{"formula": "the reaction MoCl4* + SiCl3* → MoCl3* + SiCl4* on Si-terminated Mo5Si3(110)", "xc": "harmonic transition-state theory on rev-vdW-DF2", "remark": "this method missed its lab check on barriers; close to its periodic image, so may depend on the cell's size; the barrier may be far too high, as the path may not begin at the reactant's lowest pose; the path's real top is probably higher; only an estimate, as no saddle converged", "log10 of the reverse rate constant in s⁻¹ at 300 °C, per site at unit coverages": -2.2}
{"formula": "a regular Zn atom (as a self-trapping site) near the interface of amorphous Al2O3 on amorphous InGaZn4O7", "case": "0.4 Å into the amorphous InGaZn4O7 from interface 2, at a site bonded to 4 O", "xc": "DFT-HSE06", "remark": "one site in one model; shallow levels aren't counted", "only stable charge state within the gap of amorphous InGaZn4O7 [e]": 0.00}
{"formula": "Ge at the coincidence boundary between Ru (0001) and trigonal α-quartz SiO2 (0001) terminated by O", "case": "one solute per 0.82 nm² of interface, lattice-matched at 13:4 surface cells with a 13.9° twist, mismatch strain of -0.9% and -0.9% taken up by SiO2", "xc": "DFT-PBEsol", "remark": "not checked against measurements; an idealized interface, with no sites tried inside the SiO2", "solute binding energy at the most stable site relative to a substitutional site in bulk Ru, negative if bound [eV]": -1.19}
{"formula": "layered hexagonal GaN co-doped with 4.17 cat% Sr and 4.17 cat% Sn, held flat", "case": "fully relaxed, single Ga44Sr2Sn2N48 SQS", "xc": "DFT-r2SCAN", "remark": "not checked against measurements", "relative energy with respect to the wurtzite phase [meV per formula unit]": 461.0}
{"formula": "GaN (P63mc) with Cl on 2.78% of the N sites (1.2×10²¹ cm⁻³)", "case": "periodic array of neutral dopants, at the undoped r2SCAN lattice, no spin-orbit coupling", "xc": "HSE06 on r2SCAN geometries", "remark": "not checked against measurements", "number of conduction electrons per impurity atom": 2, "computed undoped band-gap energy Eg0 [eV]": 3.199}
{"formula": "amorphous Al2O3 with 7.2 OH groups/nm²", "case": "adsorbed product of the step O-H* + SiH3(NiPr2) → O-SiH3* + HNiPr2, θ = 0.90 nm⁻²", "xc": "r2SCAN on r2SCAN+rVV10 geometries", "remark": "one small patch, and a learned potential made the glass; the surface is metastable, as it has a lower form; the product may have lower forms", "adsorbate-induced vacuum level shift relative to the adsorbate-free surface [eV]": 0.12}
{"formula": "chlorinated m-HfO2(-111), Cl areal density 9.2 × 10¹⁴ cm⁻²", "case": "ligand transfer Cl* + HI → I* + HCl, which hands I to a top Hf atom (originally bonded to 4 O and 3 Cl), 1.31 nm² supercell", "xc": "RPBE//r2SCAN+rVV10", "remark": "not checked against measurements; a far lower form of the product probably exists; includes the strain of a crowded layer", "energy of the adsorbed products relative to the separated reactants, before desorption [eV]": 1.46}
{"formula": "tetragonal SrTiO3", "sg": "I4/mcm, tetragonal", "case": "ruthenium-for-titanium substitution, charge 0, spin 1, about C1 symmetry, nucleus: O with 1 Ru at 1.90 Å, 1 Ti at 2.07 Å and 3 Sr at 2.65 to 2.77 Å, 1.9 Å from the atom with the most spin", "xc": "r2SCAN on HSE06 geometries", "remark": "some of the distortion may be the host's own; in a test radical the isotropic part was over 25% off the all-electron value", "Fermi contact hyperfine coupling a_iso of ¹⁷O [MHz]": -12.5, "anisotropic ¹⁷O hyperfine coupling constant b (A∥ = a + 2b) [MHz]": 8.09}
{"formula": "the reaction Al(CH3)3Cl* → Al(CH3)2Cl* + CH3* on Rh(100)", "xc": "harmonic transition-state theory on r2SCAN+rVV10//rev-vdW-DF2", "remark": "the same calculation in rev-vdW-DF2 missed its lab check on barriers; further bonds break past the saddle", "log10(k1/s⁻¹), forward step, T = 200 °C": 11.6, "log10(k1/s⁻¹), forward step, T = 300 °C": 11.8, "log10(k1/s⁻¹), forward step, T = 400 °C": 11.9, "log10 of the reverse rate constant in s⁻¹ at 300 °C, per site at unit coverages": -1.8}
{"formula": "a-InGaZnO4 at a low density of 5.53 g/cm³", "case": "Zn atom (neighbours O at 1.94 and 1.97 Å; H at 1.64 Å; nearest metal Zn at 2.45 Å; 1.45 Å from the defect) at an O vacancy holding one H (charge 0; as H on metal; the missing O was bonded to 1 In and 2 Zn; nearest metals Zn at 1.5 Å, Zn at 2.2 Å, In at 2.3 Å, Ga at 3.0 Å and Zn at 3.4 Å)", "xc": "DFT-r2SCAN", "remark": "a learned potential made the glass; it may ionize in a larger cell; this form is never the stable one in HSE06", "s-projected atomic spin population (PAW sphere) [electrons]": 0.032, "spin-up minus spin-down p occupancy of the atom's PAW sphere [electrons]": 0.056, "d-orbital spin population in the atom's PAW sphere [electrons]": 0.019}
{"formula": "the reaction IrF6* → IrF5* + F* on Al/Ir-terminated IrAl(110) precovered with 2.9 CH3CH(CH2)CH3 per nm²", "case": "1.02 nm² cell", "xc": "optB88-vdW//rev-vdW-DF2", "remark": "the same calculation in rev-vdW-DF2 missed its lab check on clean surfaces' barriers; any barrier to entering the layer is left out", "transition-state energy referenced to the vapour-phase reactant [eV]": -5.57}
{"formula": "SiO2 on the polar faces of Al0.25Ga0.75N", "case": "N atom (bonded to 1 Si at 1.74 Å, 1 Al at 2.00 Å and 2 Ga at 2.02 to 2.05 Å; bonded to the added Si; 1.3 Å into the Al0.25Ga0.75N from the interface at the metal face (0001) of Al0.25Ga0.75N) at a Ga dangling bond (backed by three N) with Si in place of the Ga (charge +2; 1.6 Å into the Al0.25Ga0.75N from the interface at the metal face (0001) of Al0.25Ga0.75N) in a stack", "xc": "PBEsol ΔSCF on HSE06 geometries", "remark": "atoms' shifts narrowly missed their lab check; one small model of the interface", "N 1s CLS vs. the mean BE in the defect-free Al0.25Ga0.75N interior [eV]": 1.34, "initial-state term of the N 1s XPS chemical shift, measured from the mean peak position within the Al0.25Ga0.75N layer of the defect-free model [eV]": 1.17, "contribution of final-state effects to the nitrogen 1s XPS peak shift from the mean position inside the Al0.25Ga0.75N without the defect [eV]": 0.17}
{"formula": "GaN", "case": "interstitial ruthenium atom, charge +1, spin 1/2, about Cs symmetry, nucleus: Ga with 4 N at 1.93 to 1.95 Å, 3.93 Å from the atom with the most spin", "xc": "r2SCAN on HSE06 geometries", "remark": "this charge is never the stable one", "⁶⁹Ga nuclear quadrupole coupling eQV_zz/h [MHz]": -5.56, "local spin population from Voronoi analysis [electrons]": 0.011}
{"formula": "α-quartz SiO2", "case": "tin–lithium defect pair (Sn_Si–Li_i), charge 0, spin 1/2, about C1 symmetry, nucleus: O with 1 Si at 1.59 Å and 1 Sn at 1.97 Å, 1.97 Å from the atom with the most spin", "xc": "DFT-HSE06", "site-projected net spin of p character (PAW sphere) [electrons]": 0.108}
{"formula": "entrance-channel complex of gas-phase protonolysis, Al(N(CH3)2)3 + N2H4 → Al(N(CH3)2)2(NH2NH) + HN(CH3)2", "case": "in the singlet electronic state", "xc": "PBE0-D3(BJ)//ωB97X-D3(BJ)", "remark": "not checked against measurements", "ΔH_298 with respect to the isolated reactants [kJ mol⁻¹]": -98.1}
{"formula": "Pd(111) with one Pd atom 2.3 Å below the surface replaced by Ir", "xc": "BEEF-vdW on rescaled rev-vdW-DF2 geometries", "remark": "the same calculation in rev-vdW-DF2 missed its lab check on pure metals", "ΔE_sub (Ir from Ir(s), Pd to Pd(s)) [eV]": 0.51, "segregation energy E_seg with respect to the same type of site at a depth of 4.5 Å (negative if this site is favoured) [eV]": 0.03}
{"formula": "gaseous Sb(SiH3)2", "case": "name: bis(silyl)antimony", "xc": "binary-encounter-Bethe (BEB) theory on Hartree-Fock orbitals with an ωB97M-V threshold", "remark": "this method missed its lab check", "σ_max (total electron-impact ionization) [Å²]": 14.0}
{"formula": "single lead atom on free-standing monolayer 1H-MoS2 with O in place of both S atoms of one column", "xc": "r2SCAN+rVV10", "remark": "not checked against measurements; assumes that the spin changes freely", "energy barrier for passing through the monolayer from the landing site [eV]": 6.91}
{"formula": "reaction WCl5(g) + 5/2 chd(g) → W(s) + 5/2 C6H6(g) + 5 HCl(g)", "case": "chd: 1,3-cyclohexadiene", "xc": "r2SCAN+rVV10//rev-vdW-DF2", "remark": "this method missed its lab check, putting depositions too far uphill", "electronic reaction energy ΔEr [eV]": 0.44, "reaction free energy at 200 °C with each gas at 1 bar [eV]": -2.41, "reaction free energy at 300 °C with each gas at 1 bar [eV]": -2.89, "reaction free energy at 400 °C with each gas at 1 bar [eV]": -3.39}
{"formula": "chd(ads) → cyclo[CH2CHCHCHCHCH](ads) + H(ads) on F-precovered Ru(0001) (11.8 F per nm²)", "case": "1.02 nm² cell, chd: 1,3-cyclohexadiene", "xc": "rev-vdW-DF2", "remark": "this method missed its lab check on clean surfaces' barriers; the barrier may be too low, as DFT didn't follow the whole path; any barrier to entering the layer is left out", "transition-state energy referenced to the vapour-phase reactant [eV]": -0.45}
{"formula": "4H-SiC", "case": "oxygen–scandium defect pair (O_C–Sc_Si), hk pair with h on the C sublattice and k on the Si sublattice, net magnetic moment 1 μB when the charge is 0 and 0 μB when it is -1", "xc": "DFT-r2SCAN", "remark": "from an extrapolated curve; such barriers missed their lab check, and real ones can be far lower", "height of the crossing point above the initial-state minimum in the configuration coordinate diagram, hole capture at q = -1 [eV]": 1.46}
{"formula": "otherwise hydrogen-terminated Si(111) surface", "case": "band of the Si-H stretch of SiH bonded to three Si (one mode per cell) at the reacting site after the step BH3(g) → BH2* + H* (at two neighbouring top atoms (bare Si and bare Si)), 1.2 nm² surface cell", "xc": "rev-vdW-DF2", "remark": "not checked against measurements; the product may have lower forms", "IR intensity per cell from the dynamic dipole normal to the surface [km/mol]": 10}
{"formula": "Ir(hfac)(CO)2* → Ir(CF3C(O)CC(CF3)O)(CO)2* + H* on Ir(111) at 6.2 CH3 per nm² precoverage", "case": "1.61 nm² cell, hfac: hexafluoroacetylacetonate", "xc": "RPBE//rev-vdW-DF2", "remark": "the barrier may be too high, as the path starts above the reactants' lowest state", "transition-state energy referenced to the vapour-phase reactant [eV]": 4.93, "ΔEa,app (covered − clean), with gas-phase reference states [eV]": 4.00}
{"formula": "layered hexagonal (held flat) ZnS with Cd on 41.7% of the cation sites", "case": "stress-free, one quasi-random Zn28Cd20S48 cell", "xc": "DFT (LDA)", "remark": "not checked against measurements", "lattice constant a [angstrom]": 4.077, "lattice parameter c [angstrom]": 5.627}